With HSE06 on r2SCAN geometries, we obtain for an O atom (bonded to 1 In and 2 Ga; 2.58 Å from the defect) at an O vacancy holding one H (charge +1; as H on metal; the missing O was bonded to 2 In and 1 Ga; nearest metals Ga at 1.9 Å, In at 2.0 Å, In at 2.4 Å, Ga at 3.3 Å and Zn at 3.4 Å) in melt-quenched amorphous InGaZnO4 (quench rate 3 K/ps) (remark: such values missed their lab check; a learned potential made the glass) an oxygen-17 quadrupolar coupling C_Q of 5.51 MHz.
Calculations on an O atom (bonded to 4 Zn; 3.28 Å from the defect) at an O vacancy holding one H (charge +1; as H on metal; the missing O was bonded to 1 In and 4 Zn; nearest metals Zn at 1.8 Å, Zn at 2.2 Å, In at 2.2 Å, Zn at 2.6 Å and Zn at 2.7 Å) in amorphous oxide of In and Zn in the atomic ratio 1:5 with HSE06 on r2SCAN geometries (remark: such values missed their lab check; a learned potential made the glass) yield an oxygen-17 quadrupolar coupling C_Q of -2.54 MHz.
With HSE06 on r2SCAN geometries, we obtain for an O atom (bonded to 3 Ga at 1.84 to 1.90 Å) in am-Ga2O3 (undefected host, quenched structure no. 2) (remark: such values missed their lab check; a learned potential made the glass) an oxygen-17 quadrupolar coupling C_Q of 4.47 MHz.
With HSE06 on r2SCAN geometries, we obtain for an O atom (bonded to 1 In, 2 Ga and 1 Zn at 1.88 to 2.28 Å) in non-crystalline In–Ga–Zn oxide with [In]:[Ga]:[Zn] = 2:2:1 (undefected host, quenched structure no. 3) (remark: such values missed their lab check; a learned potential made the glass) an oxygen-17 quadrupolar coupling C_Q of 3.05 MHz.